{"formula": "dangling bond on Ge bonded to three Ge atoms near the interface of nitrogen-incorporated GeO2 on Ge(001)", "case": "0.9 Å into the Ge from interface 2, total charge 0, reaction: Ge• + H2 → Ge-H + H", "xc": "RPBE", "remark": "one path at one site in one model; the released atom ends up bonded, not free; not checked against measurements", "E_IS relative to neutral DB + H2(g) [eV]": 0.25, "relative energy of the transition state (zero: separated neutral dangling bond and H2 gas molecule) [eV]": 2.12, "relative energy of the final state (zero: separated neutral dangling bond and H2 gas molecule) [eV]": 1.25, "reaction energy from isolated reactants to isolated products [eV]": 1.99}
{"formula": "Si DB with Si_2O backbonding near the HfO2/Si(001) interface", "case": "0.6 Å into the Si from interface 2, the lower (001) face of Si against HfO2, total charge 0, reaction: Si• + H2 → Si-H + H", "xc": "RPBE", "remark": "one path at one site in one model; the released atom ends up bonded, not free; the same calculation in HSE06 missed its lab check", "E_IS relative to neutral DB + H2(g) [eV]": 0.54, "relative energy of the transition state (zero: separated neutral dangling bond and H2 gas molecule) [eV]": 1.29, "relative energy of the final state (zero: separated neutral dangling bond and H2 gas molecule) [eV]": 0.49, "reaction energy from isolated reactants to isolated products [eV]": 1.19}
{"formula": "Ga dangling bond with two Sb and one O back-bond near the Al2O3/Ga-terminated GaSb(001) interface", "case": "0.2 Å into the GaSb from interface 1, the upper cation-terminated (001) face of GaSb against Al2O3, total charge 0, reaction: Ga• + H2 → Ga-H + H", "xc": "hybrid DFT (HSE06)", "remark": "one path at one site in one model; the released atom ends up bonded, not free; not checked against measurements", "E_IS relative to neutral DB + H2(g) [eV]": 0.29, "relative energy of the transition state (zero: separated neutral dangling bond and H2 gas molecule) [eV]": 1.63, "reaction energy from isolated reactants to isolated products [eV]": 1.63}
{"formula": "Ga dangling bond back-bonded to three N atoms near the HfO2/GaN(0001) interface", "case": "0.7 Å into the GaN from interface 1, the Ga face, (0001), of GaN against HfO2, total charge 0, reaction: Ga• + H2 → Ga-H + H", "xc": "r2SCAN+rVV10", "remark": "one path at one site in one model; the released atom ends up bonded, not free; not checked against measurements", "E_IS relative to neutral DB + H2(g) [eV]": 0.10, "reaction energy from isolated reactants to isolated products [eV]": 1.09}
{"formula": "near-interface Ge dangling bond with two Si and one Ge back-bonds at SiO2 on strain-relaxed Si0.25Ge0.75(001)", "case": "0.9 Å into the Si0.25Ge0.75 from interface 1, total charge 0, reaction: Ge• + H2 → Ge-H + H", "xc": "DFT (r2SCAN)", "remark": "one path at one site in one model; the released atom ends up bonded, not free; the same calculation in HSE06 missed its lab check", "E_IS relative to neutral DB + H2(g) [eV]": -0.01, "relative energy of the transition state (zero: separated neutral dangling bond and H2 gas molecule) [eV]": 0.65, "reaction energy from isolated reactants to isolated products [eV]": 1.38}
{"formula": "nitrided SiO2 on Si(001)", "case": "Si dangling bond (backed by three Si, a centre of the Pb family) near the interface, 1.0 Å into the Si from interface 1, total charge 0, reaction: Si• + H2 → Si-H + H", "xc": "RPBE", "remark": "one path at one site in one model; the released atom ends up bonded, not free; the same calculation in HSE06 missed its lab check", "E_IS relative to neutral DB + H2(g) [eV]": 1.00, "relative energy of the transition state (zero: separated neutral dangling bond and H2 gas molecule) [eV]": 1.25, "relative energy of the final state (zero: separated neutral dangling bond and H2 gas molecule) [eV]": 1.05, "reaction energy from isolated reactants to isolated products [eV]": 1.55}
{"formula": "near-interface Si dangling bond with three O back-bonds at SiO2/Si-strained Si0.5Ge0.5(001)", "case": "3.6 Å into the amorphous SiO2 from interface 2, total charge 0, reaction: Si• + H2 → Si-H + H", "xc": "LC-ωPBE", "remark": "one path at one site in one model; the same calculation in HSE06 missed its lab check", "E_IS relative to neutral DB + H2(g) [eV]": 0.04, "relative energy of the transition state (zero: separated neutral dangling bond and H2 gas molecule) [eV]": 0.56, "relative energy of the final state (zero: separated neutral dangling bond and H2 gas molecule) [eV]": 0.29, "reaction energy from isolated reactants to isolated products [eV]": 0.26}
{"formula": "•Ga≡N3 defect near the interface of Si3N4 on polar-face GaN", "case": "0.6 Å into the GaN from interface 1, the Ga face, (0001), of GaN against Si3N4, total charge 0, reaction: Ga• + H2 → Ga-H + H", "xc": "r2SCAN+rVV10", "remark": "one path at one site in one model; the released atom ends up bonded, not free; the H2 is bound to the site; not checked against measurements", "E_IS relative to neutral DB + H2(g) [eV]": 0.55, "relative energy of the transition state (zero: separated neutral dangling bond and H2 gas molecule) [eV]": 1.16, "relative energy of the final state (zero: separated neutral dangling bond and H2 gas molecule) [eV]": -0.10, "reaction energy from isolated reactants to isolated products [eV]": 1.27}
{"formula": "a Si dangling bond (backed by three C) near the interface of SiO2 on 4H-SiC(1-100)", "case": "0.2 Å into the 4H-SiC from interface 1, total charge 0, reaction: Si• + H2 → Si-H + H", "xc": "LC-ωPBE", "remark": "one path at one site in one model; the same calculation in HSE06 missed its lab check", "E_IS relative to neutral DB + H2(g) [eV]": 0.05, "reaction energy from isolated reactants to isolated products [eV]": 0.57}
{"formula": "nitrogen dangling bond backed by one aluminum and two gallium atoms in the vicinity of the Al2O3/Al0.25Ga0.75N(0001) interface", "case": "1.1 Å into the Al0.25Ga0.75N from interface 2, the N face, (000-1), of Al0.25Ga0.75N against Al2O3, total charge 0, reaction: N• + H2 → N-H + H", "xc": "LC-ωPBE", "remark": "one path at one site in one model; the start was held apart, and is no minimum; not checked against measurements", "E_IS relative to neutral DB + H2(g) [eV]": 0.85}
{"formula": "near-interface dangling-bond defect on a Si atom bonded to two other Si atoms and one O, in La-doped HfO2/SiO2 on (001) silicon", "case": "0.4 Å into the Si from interface 4, the lower (001) face of Si against SiO2, total charge 0, reaction: Si• + H2 → Si-H + H", "xc": "r2SCAN+rVV10", "remark": "one path at one site in one model; the released atom ends up bonded, not free; the same calculation in HSE06 missed its lab check", "E_IS relative to neutral DB + H2(g) [eV]": -0.13, "relative energy of the transition state (zero: separated neutral dangling bond and H2 gas molecule) [eV]": 0.90, "relative energy of the final state (zero: separated neutral dangling bond and H2 gas molecule) [eV]": -0.64, "reaction energy from isolated reactants to isolated products [eV]": 0.99}
{"formula": "Ge DB with Ge_2O backbonding near the HfO2/Ge(001) interface", "case": "0.4 Å into the Ge from interface 2, the lower (001) face of Ge against HfO2, total charge 0, reaction: Ge• + H2 → Ge-H + H", "xc": "HISS", "remark": "one path at one site in one model; the released atom ends up bonded, not free; the start is hardly a minimum; not checked against measurements", "E_IS relative to neutral DB + H2(g) [eV]": 0.81}
{"formula": "Ga dangling bond back-bonded to three N atoms near the Al2SiO5/GaN(0001) interface", "case": "0.9 Å into the GaN from interface 1, the Ga face, (0001), of GaN against Al2SiO5, total charge 0, reaction: Ga• + H2 → Ga-H + H", "xc": "HISS", "remark": "one path at one site in one model; the released atom ends up bonded, not free; not checked against measurements", "E_IS relative to neutral DB + H2(g) [eV]": 1.04, "relative energy of the transition state (zero: separated neutral dangling bond and H2 gas molecule) [eV]": 1.65, "reaction energy from isolated reactants to isolated products [eV]": 1.27}
{"formula": "dangling bond on an N atom bonded to three Ga, near SiO2/polar-GaN interfaces", "case": "0.8 Å into the GaN from interface 2, the N face, (000-1), of GaN against SiO2, total charge 0, reaction: N• + H2 → N-H + H", "xc": "hybrid DFT (HSE06)", "remark": "one path at one site in one model; not checked against measurements", "E_IS relative to neutral DB + H2(g) [eV]": 0.01, "relative energy of the final state (zero: separated neutral dangling bond and H2 gas molecule) [eV]": -0.46, "reaction energy from isolated reactants to isolated products [eV]": -0.47}
{"formula": "near-interface Si DB (back bonds to 2 Si + 1 Ge) in nitrided SiO2/strained Si0.75Ge0.25(110) (lattice-matched to Si)", "case": "0.6 Å into the Si0.75Ge0.25 from interface 1, total charge 0, reaction: Si• + H2 → Si-H + H", "xc": "LC-ωPBE", "remark": "one path at one site in one model; the released atom ends up bonded, not free; an end point may not be fully relaxed; the same calculation in HSE06 missed its lab check", "E_IS relative to neutral DB + H2(g) [eV]": 0.29, "reaction energy from isolated reactants to isolated products [eV]": 0.96}
{"formula": "two-Si-backed N dangling-bond trap near Si3N4 on polar-face Al0.25Ga0.75N", "case": "1.8 Å into the amorphous Si3N4 from interface 2, the N face, (000-1), of Al0.25Ga0.75N against Si3N4, total charge 0, reaction: among the atoms of N• + H2, a step that breaks N-H and N-H and forms N-Si, N-H and Si-H", "xc": "hybrid DFT (HSE06)", "remark": "one path at one site in one model; the dangling bond's spin starts on another atom; not checked against measurements", "E_IS relative to neutral DB + H2(g) [eV]": -2.20, "reaction energy from isolated reactants to isolated products [eV]": -0.22}